Computed values

According to r²SCAN, CdHg3S8Sn4 in P-3m1 has a ρ_calc of 5.682 g cm⁻³, an average nearest-neighbor distance ⟨d_NN⟩ of 2.845 Å, a lattice constant a of 7.308 Å, a c-axis lattice parameter of 9.134 Å, a mean Hg–neighbor distance (12 nearest neighbors) of 3.697 Å and a mean Cd–neighbor distance (12 nearest neighbors) of 3.698 Å.
According to HSE06, AgCuS4SiZn in Pc has a ρ_calc of 4.155 g cm⁻³, an average nearest-neighbor distance ⟨d_NN⟩ of 2.229 Å, a lattice constant a of 6.310 Å, a b-axis lattice constant of 6.727 Å, a c-axis lattice parameter of 9.699 Å and a β (conventional cell) of 130.3 °.
At the r²SCAN level, Ni6Au2Sn4BiSb in P1 shows a ρ_calc of 10.43 g cm⁻³, an average nearest-neighbor distance ⟨d_NN⟩ of 2.579 Å, a lattice constant a of 6.359 Å, a b-axis lattice constant of 6.665 Å, a c-axis lattice parameter of 6.674 Å and a mean Sb–neighbor distance (5 nearest neighbors) of 2.616 Å.
At the r²SCAN level, BaCaSr3Zn in I4/mmm shows a ρ_calc of 3.036 g cm⁻³, an average nearest-neighbor distance ⟨d_NN⟩ of 3.772 Å, a lattice constant a of 5.794 Å, a c-axis lattice parameter of 32.96 Å, a mean Ba–neighbor distance (5 nearest neighbors) of 3.535 Å and a mean Sr–neighbor distance (5 nearest neighbors) of 3.902 Å.
At the r²SCAN level, CaLa4MgS3Se3 in P2/m shows a ρ_calc of 5.175 g cm⁻³, an average nearest-neighbor distance ⟨d_NN⟩ of 2.846 Å, a lattice constant a of 7.170 Å, a b-axis lattice constant of 4.155 Å, a c-axis lattice parameter of 10.27 Å and a β (conventional cell) of 90.45 °.
At the HSE06 level, In2GaAl2P3Sb2 in C2 shows a ρ_calc of 4.455 g cm⁻³, an average nearest-neighbor distance ⟨d_NN⟩ of 2.508 Å, a lattice constant a of 5.912 Å, a b-axis lattice constant of 29.43 Å, a c-axis lattice parameter of 5.911 Å and a β (conventional cell) of 90.03 °.
At the r²SCAN level, Ag6SbSn in Pmm2 shows a ρ_calc of 9.625 g cm⁻³, an average nearest-neighbor distance ⟨d_NN⟩ of 2.952 Å, a mean Sn–neighbor distance (12 nearest neighbors) of 3.001 Å and a mean Sb–neighbor distance (12 nearest neighbors) of 3.021 Å.
At the r²SCAN level, Ag5AuCu10 in Immm shows a ρ_calc of 10.36 g cm⁻³, an average nearest-neighbor distance ⟨d_NN⟩ of 2.639 Å, a lattice constant a of 7.474 Å, a b-axis lattice constant of 7.635 Å, a c-axis lattice parameter of 7.707 Å and a mean Au–neighbor distance (12 nearest neighbors) of 2.714 Å.